SrOBr (C2/m), at 1.5 GPa by LDA (remark: without LO-TO splitting) => highest zone-center phonon 846 cm⁻¹
BeMgCd2TeSe3 (Cm) by AM05 => electron effective mass 0.14 electron masses
tetragonal K2NaPO4 (#82) by LDA => calculated smallest direct gap 4.500 eV
triclinic V2Al3 (#2) by PBEsol => volume 14.2 Å³ per atom